First-principles data

ordered Sc₀.₇₅In₀.₂₅N (C2/c, no. 15) by DFT-r2SCAN → mean atomic volume 11.8 A^3/atom